First-principles data

Formula & Case & Theory & Remark & Result \\
\hline
dissociation of adsorbed CH3CN into adsorbed CH2CN and H on Al/Co-terminated CoAl(110) with 14.3 preadsorbed Al atoms per nm² & lateral cell area: 0.91 nm² & optB88-vdW//rev-vdW-DF2 & not checked against measurements & reaction energy for separately adsorbed reactants and products -0.41 eV \\
HCOOH* + F* → HCOO* + HF* over Ru(0001) at an F precoverage of 11.8 per nm² & lateral cell area: 1.02 nm² & rev-vdW-DF2 & not checked against measurements; an adsorbed state may be short-lived & reaction energy for separately adsorbed reactants and products -0.12 eV \\
the reaction Zr(MeCp)(CH3)* → Zr(MeCp)* + CH3* on Al-terminated D023-ZrAl3(110) & - & r²SCAN+rVV10//rev-vdW-DF2 & this method puts whole depositions too far uphill & reaction energy for separately adsorbed reactants and products 0.00 eV \\
BPSG (Si28B6P4O75 model, Si:B:P = 14:3:2) & reaction P-O + HCl → P-Cl + H-O of one molecule with one P-O bond, attack on P in one PO4 unit, breaking a representative 1.57 Å bond to the O that bridges 1 P and 1 Si at 123° & r²SCAN on r²SCAN+rVV10 geometries & the same calculation in r2SCAN+rVV10 missed its lab check on reaction energies; the glass is a bond-switching model & product-state energy with the free molecule plus empty glass as the zero of energy (negative = more stable) 0.95 eV \\
Hf(NH)F3(ads) → Hf(NH)F2(ads) + F(ads) on HfN(100) with mixed Hf/N termination & - & RPBE//rev-vdW-DF2 & this method puts whole depositions too far uphill & reaction energy for separately adsorbed reactants and products 0.28 eV \\
surface reaction Ta(CH3)2(NH)* → Ta(CH3)2* + NH* on the N termination of ε-phase TaN(10-11) & - & rev-vdW-DF2 & this method puts whole depositions too far uphill & reaction energy for separately adsorbed reactants and products 0.48 eV \\
reaction SiH2I2* → SiHI2* + H* on Si-terminated PtSi(011) (axes b < a < c) precovered with 3.8 CH3 per nm² & lateral cell area: 1.58 nm² & optB88-vdW//rev-vdW-DF2 & not checked against measurements & reaction energy for separately adsorbed reactants and products -1.29 eV \\
β-Si3N4 (0001) slab with 6.0 surface NH2 and 6.0 surface NH per square nanometer & etch step (*N)2Si(OH)2 + H3PO4(g) → (*N)Si(OH)2(OPO(OH)2)···*NH (H3PO4 adding across the Si-N back bond; once the site has reacted with 1 H2O; the site also has a dative bond to *NH2), A = 1.50 nm² per surface cell & ωB97M-V//r²SCAN+rVV10 & not checked against measurements & reaction energy referenced to the separated reactants -0.74 eV \\
reaction Si2H6* + Cl* → SiH3SiH2* + HCl* on Si-terminated IrSi(011) (axes b < a < c) precovered with 8.9 Cl per nm² & lateral cell area: 1.57 nm² & optB88-vdW//rev-vdW-DF2 & not checked against measurements & reaction energy for separately adsorbed reactants and products -0.51 eV \\
SiO2 (amorphous, Si:OH = 6:1, model formula Si36O75H6) & reaction Si-O + HBr → Si-Br + H-O of one molecule with one Si-O bond, one typical bond, r = 1.59 Å, θ(Si–O–Si) = 172°, nearest neighbors of attacked Si: 4 O, of leaving O: 2 Si & r²SCAN+rVV10 & this method missed its lab check on reaction energies; the glass is a bond-switching model; the attacked bond doesn't fully break & product-state energy with the free molecule plus empty glass as the zero of energy (negative = more stable) 1.27 eV \\
the reaction HfCpCl* → HfCl* + (Cp)* on Si-terminated HfSi(210) (axes b < c < a) & - & RPBE//rev-vdW-DF2 & this method puts whole depositions too far uphill & reaction energy for separately adsorbed reactants and products 1.54 eV \\
decomposition of SiF4* to SiF3* + F* over silicon-terminated NbSi2(10-12) with preadsorbed chlorine (5.2 atoms/nm²) & lateral cell area: 1.53 nm² & rev-vdW-DF2 & not checked against measurements & reaction energy for separately adsorbed reactants and products -0.26 eV \\
surface reaction Si3H8(ad) → SiH3SiH2(ad) + SiH3(ad) on Si-terminated TaSi2(10-12) after deposition of 11.8 Si atoms/nm² & lateral cell area: 1.53 nm² & rev-vdW-DF2 & not checked against measurements & reaction energy for separately adsorbed reactants and products -1.29 eV \\
bare monoclinic WO3(001) & etch step HF(g) → F (on 1 W) + H (on 1 O) (HF splitting its H-F bond, starting over W and O), 1.08 nm² cell & rev-vdW-DF2//r²SCAN+rVV10 & not checked against measurements; the product is barely a minimum & reaction energy referenced to the separated reactants -0.62 eV \\
cyclo[CH(O)CHCHCHCH]* → cyclo[CCHCH(O)CHCH]* + H* on Rh(100) & - & RPBE//rev-vdW-DF2 & not checked against measurements & reaction energy for separately adsorbed reactants and products 0.59 eV \\
Cl-terminated Si(111) with one Cl per top-layer Si atom & etch step (*Si)3SiCl + Br2(g) → (*Si)2SiBrCl + *SiBr (Br2 breaking the Si-Si back bond), A = 1.15 nm² per surface cell & r²SCAN+rVV10 & not checked against measurements; a ligand bridges two atoms, which the equation doesn't show; other bonds change too & reaction energy referenced to the separated reactants 2.75 eV \\